| Crystal | Symmetry | Method | Result |
|---|---|---|---|
| Nb3Ru4Ga | No. 166 | r²SCAN | partial DOS of Nb 4d states at EF per eV and Nb atom 0.78; partial DOS of Ru 4d states at EF per eV and Ru atom 0.77; partial DOS of Ga 4s states at EF per eV and Ga atom 0.042; partial DOS of Ga 4p states at EF per eV and Ga atom 0.081 |
| SrPdAg | No. 63 | r²SCAN | partial DOS of Sr 4d states at EF per eV and Sr atom 0.37; partial DOS of Pd 4d states at EF per eV and Pd atom 0.11; partial DOS of Ag 4d states at EF per eV and Ag atom 0.047 |